crystal & case & theory & remark & result \\
\hline
polar orthorhombic (Pca21) HfO2 with Al on 6.25% of the cation sites and H on 3.12% of the anion sites & no applied stress, one SQS realization with cell contents Hf30Al2O62H2 & r²SCAN+rVV10 & not checked against measurements & calculated Eg (counting any defect levels) 4.69 eV \\
P42/nmc tetragonal Hf0.25Zr0.75O2, Al on 6.25% of cation sites, compensating O vacancies on 1.56% of O sites & no applied stress, one SQS realization with cell contents Zr23Hf7Al2O63 & HSE06 on r²SCAN+rVV10 geometries & not checked against measurements & calculated Eg (counting any defect levels) 5.48 eV \\
wurtzite ZnO with Na on 25% of the cation sites and In on 25% of the cation sites & stress-free, one quasi-random Zn24Na12In12O48 cell & HSE & this method missed its lab check & calculated Eg (counting any defect levels) 1.74 eV \\
bilayer of GaSe-type GaInS2 (S-Ga-In-S from the bottom) on SnS2 in AbC BaaB stacking & registry given bottom first, anions in caps, strained to a shared lattice constant a & optB86b-vdW & not checked against measurements & calculated Eg 0.84 eV \\